Calculated properties

Calculations on carbon-doped t-ZrO2 (P42/nmc), anion-site dopant fraction 1.56%, compensating oxygen-vacancy fraction 1.56% of O sites (stress-free, Zr32CO62 cell) with r2SCAN+rVV10 yield a crystal density of 6.065 g/cm³ and an effective polar phonon frequency of 221 cm⁻¹. With r2SCAN+rVV10, we obtain for Al/Mo co-substituted HfO2 (monoclinic, P21/c) with cation fractions of 6.25% and 3.12%, respectively (stress-free, one quasi-random Hf29Al2MoO64 cell) a crystal density of 9.717 g/cm³ and an effective polar phonon frequency of 342 cm⁻¹. With DFT (PBEsol), we obtain for Re randomly substituted for Ru in Ru (ruthenium) (No. 194) (25.0 per 100 lattice sites) a crystal density of 15.0 g/cm³ and a (V − V_perfect)/V_perfect at equal number of lattice sites (uncertainty ≥ 0.5 pp) of 2.4 %. Calculations on solid Os(C5Me5)(C11H11) (C11H11 has SMILES Cc1ccc(C)[c-]2cccc12) (molecular crystal, space group P21/c, 4 formula units per primitive cell, hypothetical packing copied from the Ru analogue) with rev-vdW-DF2 yield a calculated density of 1.839 g/cm³ and a length of the crystallographic unique axis of 13.960 Å. Calculations on carbon-doped t-HfO2 (P42/nmc), anion-site dopant fraction 1.56%, compensating oxygen-vacancy fraction 1.56% of O sites (stress-free, Hf32CO62 cell) with r2SCAN+rVV10 (remark: the tetragonal cell is distorted, and is tetragonal only on average; the atoms moved further after the cell was relaxed, which leaves some stress) yield a crystal density of 10.542 g/cm³. With DFT (PBEsol), we obtain for Sn randomly substituted for Ta in Ta (tantalum) (No. 229) (3.0 per 100 lattice sites) a crystal density of 16.9 g/cm³ and a (V − V_perfect)/V_perfect at equal number of lattice sites (uncertainty ≥ 0.5 pp) of 0.6 %.